Computed values

PBE+D3(BJ) predicts that CdSnO3 (R32) has an E_f of -1.53 eV per atom. r²SCAN+rVV10 gives PtTaSe₄ (P2/m, #10) (remark: doubtful: it includes the strain energy of another functional's geometry) an E_f of -0.55 eV per atom. PBEsol gives NiCoRuGe₆ (P3m1, #156) an E_f of -0.17 eV per atom. PBE predicts that Na2AlBZrO6 (R3m) has an E_f of -2.47 eV per atom. r²SCAN+rVV10 gives ordered KBr₀.₅Cl₀.₅ (P4/mmm, #123) (remark: doubtful: it includes the strain energy of another functional's geometry) an E_f of -2.16 eV per atom. PBEsol gives Sn₂ZnNa₆ (C2/m, #12) an E_f of -0.16 eV per atom. PBEsol predicts that KCsGe₂Cl₆ (P4/mmm, #123) has an E_f of -1.35 eV per atom. PET-OMAD-S (machine-learned potential) predicts that Ga₂In₃As₂Sb₃ (R3m, #160) has an E_f of -0.08 eV per atom. LDA gives Pb₃SnSe₄ (Pm3̄m, #221) an E_f of -0.47 eV per atom. MACE-MPA-0 (machine-learned potential) gives OsTaLi₂S₆ (R3, #146) an E_f of -0.60 eV per atom. PBE gives TaBiCa₂O₆ (Pmm2, #25) (remark: doubtful: it includes the strain energy of another functional's geometry) an E_f of -2.40 eV per atom. PBEsol gives Ti₂ZrHfO₈ (I4̄m2, #119) an E_f of -3.29 eV per atom. PBE+U predicts that VAg₂SiO₅ (P4/nmm, #129) has an E_f of -1.97 eV per atom. PBEsol gives AlRu₂Ta (P4/mmm, #123) (remark: doubtful: it includes the strain energy of another functional's geometry) an E_f of -0.64 eV per atom. PBE gives an isolated sheet of ordered SnS₁.₅Se₀.₅ an E_f of -0.38 eV per atom. PBEsol predicts that IrCaO₃ (Cmcm, #63) has an E_f of -1.77 eV per atom. LDA gives CdNiBa₂C₆ (Fm3̄m, #225) (remark: doubtful: it includes the strain energy of another functional's geometry) an E_f of 1.94 eV per atom. PET-OMat-S (machine-learned potential) predicts that Ni₁₀ZrSr (P6/mmm, #191) has an E_f of -0.13 eV per atom. r2SCAN predicts that ordered InP₀.₂₅As₀.₇₅ (Pc, #7) (remark: doubtful: it includes the strain energy of another functional's geometry) has an E_f of -0.37 eV per atom. When ZrSiO4 (phase not stated) is measured, the formation enthalpy is -2036 kJ/mol (298 K). TPSS gives ZrSiO4 (P21) (remark: doubtful: it includes the strain energy of another functional's geometry) an E_f of -2.95 eV per atom. vdW-DF-C09 gives PbSnNb2O6 (P4/mmm) an E_f of -2.24 eV per atom. PBEsol gives Mg₃Si₂GeAs₆ (P31m, #157) an E_f of -0.11 eV per atom. PET-OMAD-S (machine-learned potential) predicts that Mg₂Sb (I4/mmm, #139) has an E_f of -0.31 eV per atom. RPBE predicts that Ti₃Si₃N₈ (R3, #146) (remark: doubtful: it includes the strain energy of another functional's geometry) has an E_f of -0.81 eV per atom. r2SCAN predicts that TaPb₂LaO₆ (Fm3̄m, #225) has an E_f of -2.42 eV per atom. PBEsol gives Rb₂O₆BrCl (Cm, #8) an E_f of -0.81 eV per atom. PBE predicts that Hf2TiNbN4 (Imma) (Imma order with 62% unlike pairs) has an E_f of -1.53 eV per atom. BLYP gives VZrHfSe₆ (P3m1, #156) (remark: doubtful: it includes the strain energy of another functional's geometry) an E_f of -0.78 eV per atom. vdW-DF-C09 gives B₃Al₃N₄P₂ (Cm, #8) an E_f of -0.86 eV per atom. r²SCAN+rVV10 gives Sn3SO6 (Cmcm) an E_f of -1.49 eV per atom. SevenNet-l3i5 (machine-learned potential) predicts that AlGa₂InS₆ (R3, #146) has an E_f of -0.61 eV per atom. PBEsol predicts that GaB₃N₂As₂ (P3m1, #156) has an E_f of -0.04 eV per atom.